formula & case & functional & remark & stable charge across the gap of monolayer WSe2 [e] \\
\hline
interstitial H atom close to the interface of amorphous HfO2 with single-layer WSe2 & ML WSe2, d = 0.3 Å from interface 2, coordinated by 1 O for q = +1 and by 1 Se for q = -1 & HSE06+D3(BJ) & one site in one model; shallow levels aren't counted; includes a wider rearrangement of the stack; the defect moves or rebonds away from this site; its depth differs with its charge & 1 \\